DFT results

According to PBEsol ΔSCF on r2SCAN geometries, molybdenum at an interstitial site (Mo$_{\mathrm{i}}$) in alpha-aluminum(III) oxide [R$\bar{3}$c] (charge 0, atom: Al with 6 O at 1.82 to 2.04 Å, 4.7 Å from the defect) (remark: such values missed their lab check, which had only other elements) has an Al 2p binding energy shift with respect to the pristine bulk of 0.31 eV.
At the PBEsol ΔSCF on r2SCAN geometries level, a substitutional calcium impurity at the aluminum site (Ca$_{\mathrm{Al}}$) in aluminium nitride (charge -1, atom: Al with 4 N at 1.82 to 1.91 Å, 3.2 Å from the defect) (remark: such values missed their lab check, which had only other elements) shows an Al 2p binding energy shift with respect to the pristine bulk of -0.66 eV.